formula & symmetry & system & functional & remark & result \\
\hline
Bi$_2$Zn$_3$S$_6$ & I$\bar{4}$3m & F$_{S}$ & the study of a defect in HSE06 (with r2SCAN+rVV10's lattice and size correction) & - & ionisation energy of the F donor (E$_{CBM}$ − E$_D$) from HSE06 1.40 eV; acceptor transition level of the defect above the valence band maximum (HSE06) 3.14 eV; distance of the deepest charge transition level from the closer band edge, calculated with HSE06 1.40 eV \\
cubic pyrochlore terbium pyrogermanate & - & F$_{O}$ & the study of a defect in HSE06 (with r2SCAN+rVV10's lattice and size correction) & 4f levels left out & ionisation energy of the F donor (E$_{CBM}$ − E$_D$) from HSE06 0.14 eV; acceptor transition level of the defect above the valence band maximum (HSE06) 5.01 eV; distance of the deepest charge transition level from the closer band edge, calculated with HSE06 0.14 eV \\
MgIn2S4 & Fd-3m & F on S's site & a hydrogen-like model (on r2SCAN+rVV10's band mass) & a hydrogen-like estimate & ionisation energy of the F donor (E$_{CBM}$ − E$_D$) from HSE06 0.05 eV; distance of the deepest charge transition level from the closer band edge, calculated with HSE06 0.05 eV \\